{"compound": "Mo(110) at a terrace loading of 0.9 F/nm²", "system": "etch step *MoF2 + *F → MoF3(g) (the Mo is an adatom, and takes F from the terrace), 1.12 nm^2 surface supercell", "method": "rev-vdW-DF2//r²SCAN+rVV10", "remark": "not checked against measurements; the open-shell product is less sure", "reaction energy to the separated products [eV]": 4.72, "desorption energy of the gaseous product from its lowest adsorbed form found [eV]": 4.28}
{"compound": "CH3CHC* → CH2CHC* + H* on the Si-terminated tetragonal MoSi2(112) surface", "method": "r²SCAN+rVV10//rev-vdW-DF2", "remark": "not checked against measurements; the surface itself rearranges", "reaction energy at infinite separation of the adsorbed species [eV]": -0.64}
{"compound": "the reaction SiCl2OC(CH3)(CHC(CH3)(O))* → SiClOC(CH3)(CHC(CH3)(O))* + Cl* on Ni/Si-terminated NiSi(010) (axes b < a < c)", "method": "r²SCAN+rVV10//rev-vdW-DF2", "remark": "not checked against measurements", "reaction energy at infinite separation of the adsorbed species [eV]": -0.96}
{"compound": "SiO2(101) surface (α-cristobalite) bearing 4.9 OH/nm² as single silanols", "system": "reaction O-SiCl3* + NH3 → O-SiCl2(NH2)* + HCl (co-reactant's ligand exchange; following O-H* + SiCl4 → O-SiCl3* + HCl; the grafted Si is bonded to one O of the surface), periodic surface cell, 1.63 nm²", "method": "RPBE//r²SCAN+rVV10", "remark": "not checked against measurements", "reaction energy after desorption of the gaseous product, relative to the separated reactants [eV]": 0.12, "ΔE_rxn from the separated reactants to the separated products, at the most favourable site found [eV]": 0.06, "reaction energy from separated reactants to adsorbed products, before desorption [eV]": -0.01, "desorption energy of the gaseous product [eV]": 0.13}
{"compound": "clean Ru(0001) surface", "system": "reaction C5H9O2* → C4H9* + CO2 at a full inhibitor layer of pivalic acid (bound by tBuCOOH → C5H9O2* + ½ H2; 3.8 per nm²), simulation cell cross-section 1.57 nm²", "method": "RPBE//r²SCAN+rVV10", "remark": "r2SCAN+rVV10 missed its lab check on layers' densities and losses; other bonds change too", "reaction energy before product desorption [eV]": 1.76, "reaction energy to the separated products [eV]": 0.37, "desorption energy of the gaseous by-product [eV]": -1.39}
{"compound": "SiHCl2* → SiCl2* + H* on Rh(211)", "method": "RPBE//rev-vdW-DF2", "remark": "not checked against measurements", "reaction energy at infinite separation of the adsorbed species [eV]": -0.75}
{"compound": "cyclo[CH(O)CH2CH2CHCHCH2CH2CH]_ads → cyclo[CCH(O)CH2CH2CHCHCH2CH2]_ads + H_ads at the iridium (111) surface", "method": "RPBE//rev-vdW-DF2", "remark": "not checked against measurements", "reaction energy at infinite separation of the adsorbed species [eV]": -0.44}
{"compound": "F-terminated Si(100)-(2×1), one F per dimer atom", "system": "etch step (*Si)2(*SiF)SiF + H(g) → (*Si)(*SiF)SiHF + *Si• (H• breaking the Si-Si back bond), 1.18 nm^2 surface supercell", "method": "HSE06-D3(BJ)//r²SCAN+rVV10 with a ωB97M-V cluster correction", "remark": "not checked against measurements", "reaction energy referenced to the separated reactants [eV]": -1.08}